Simulation summary

Q: What does HSE06 give for the neutral point defect Al_In in ordered LiIn0.5Al0.5Se2 (I-42m) (cell size N_atoms = 40)?
A: The theoretical largest energy gap near the Fermi level is 2.597 eV and the theoretical highest occupied to lowest unoccupied eigenvalue gap is 2.597 eV.

Task: estimate the r2SCAN result for a (110)-oriented surface of Mg-La-Pt-Ag compound Mg4La2PtAg (Amm2) (7.8-Å-thick slab).
Answer: workfunction 3.46 eV

Q: What does r2SCAN give for the neutral point defect Co_V in Mg-V-Co compound MgVCo2 (P4/mmm) (cell size N_atoms = 32) (remark: doubtful)?
A: The density of electronic states g(E) within roughly 0.4 eV on either side of the Fermi level is 0.550 states/eV per atom, the spin polarisation near the Fermi level is 19.13 %, the cell spin magnetic moment is 14.24 μB and the maximum spin magnetic moment on a single atom is 2.161 μB.

Task: estimate the PET-OMAD-S (machine-learned potential) result for hafnium nitride (Hf5N4) (R-3m).
Answer: mean atomic volume 12.6 Å³/atom

Q: What does PBEsol give for a (100)-oriented surface of yttrium copper silicide (YCu2Si2) (I4/mmm) (7.9-Å-thick slab)?
A: The surface formation energy is 1.86 J m-2.

Task: estimate the optPBE-vdW result for a (001) film of Pd8Al (about 8 Å thick).
Answer: theoretical bandgap energy 0.00 eV

Task: estimate the r2SCAN result for niobium manganese silicide (Nb2MnSi2) (P4/mbm) (remark: not the ground state).
Answer: unit cell dimension a 6.498 Å, lattice parameter c 3.558 Å, crystal density 6.565 g/cm3, average nearest-neighbor distance 2.475 Å and shortest interatomic distance 2.363 Å

Q: What does HSE06+D3(BJ) give for AsTe2 (P21)?
A: The theoretical largest energy gap near the Fermi level is 0.331 eV and the theoretical highest occupied to lowest unoccupied eigenvalue gap is 0.331 eV.

Q: What does PBEsol give for rubidium calcium zinc selenide (Rb2CaZn2Se4) (C2/m) (remark: without LO-TO splitting)?
A: The maximum zone-center phonon frequency (no LO-TO splitting) is 245 cm-1.

Task: estimate the r2SCAN+D3(BJ) result for beta-TiCu4.
Answer: mean atomic volume 12.0 Å³/atom

Task: estimate the r2SCAN result for a (100)-oriented surface of praseodymium cobalt silicide (PrCo2Si2) (I4/mmm) (3.9-Å-thick slab).
Answer: density of electronic states g(E) within roughly 0.2 eV on either side of the Fermi level 0.453 states/eV per atom, spin polarisation near the Fermi level 35.20 % and maximum spin magnetic moment on a single atom 1.618 μB

Q: What does WC give for I substituting for Cl (site 3 of 4) in SrCl4 (P-1) (1 in 24)?
A: The substitution energy is -0.27 eV.

Q: What does MACE-MPA-0 (machine-learned potential) give for the point defect S_Cl in CuH3NCl (I213) (1/8 substitution)?
A: The substitution energy is 1.60 eV.

Q: What does r2SCAN+SOC give for the point defect Zr_Ti (13-fold site) in titanium indium oxide (Ti9In3O2) (P-3m1) (1/18 substitution)?
A: The density of electronic states g(E) within roughly 0.4 eV on either side of the Fermi level is 0.935 states/eV per atom.

Q: What does r2SCAN give for the (101) surface of NiAu4Ag (P4/mmm) (11.1 Å film)?
A: The surface formation energy is 1.26 J m-2.

Task: estimate the LDA (VWN) result for a (100)-oriented surface of Lu-Pb compound LuPb2 (I4/mmm) (7.7-Å-thick slab).
Answer: density of electronic states g(E) within roughly 0.2 eV on either side of the Fermi level 1.085 states/eV per atom

Q: What does HSE06 give for the neutral point defect v_N (site 1 of 4) in scandium indium nitride (Sc5InN6) (Pmmm) (cell size N_atoms = 24)?
A: The theoretical largest energy gap near the Fermi level is 0.715 eV and the theoretical highest occupied to lowest unoccupied eigenvalue gap is 0.000 eV.

Q: What does optB88-vdW give for CrB-type NbB(100) (Cmcm) (4.9-Å-thick slab)?
A: The density of electronic states g(E) within roughly 0.2 eV on either side of the Fermi level is 0.783 states/eV per atom.

Task: estimate the BEEF-vdW result for Cd substituting for Ru in SrRuO3 (I4/mcm) (1 in 8).
Answer: density of electronic states g(E) within roughly 0.4 eV on either side of the Fermi level 0.395 states/eV per atom, spin polarisation near the Fermi level -14.56 %, cell spin magnetic moment 15.51 μB and maximum spin magnetic moment on a single atom 1.661 μB

Q: What does r2SCAN+D3(BJ)-ATM give for a neutral F interstitial in Hf3S5Te (P31m) (27-atom cell, from the pure elements)?
A: The defect formation enthalpy ΔH_f is -1.83 eV.

Q: What does r2SCAN give for the neutral point defect v_Au (site 2 of 2) in gold thallium antimonide (AuTlSb) (Pna21) (cell size N_atoms = 24)?
A: The density of electronic states g(E) within roughly 0.4 eV on either side of the Fermi level is 0.328 states/eV per atom.

Task: estimate the HSE03 result for the point defect Ga_Co in cubic Laves phase TiCo2 (Ga doping level: 25%) (remark: doubtful: the average over energy may be far from the value at the Fermi level itself, and can even change the other way).
Answer: density of electronic states g(E) within roughly 0.4 eV on either side of the Fermi level 0.631 states/eV per atom

Task: estimate the HSE06 result for the point defect Ta_Y (site 2 of 2) in Y-Zn-Ga compound Y3Zn2Ga4 (C2/m) (1/9 substitution).
Answer: density of electronic states g(E) within roughly 0.4 eV on either side of the Fermi level 0.363 states/eV per atom

Task: estimate the PET-OMat-S (machine-learned potential) result for the Ca-Sc-Zn-Ga compound CaScZnGa (F-43m).
Answer: formation energy -0.37 eV/atom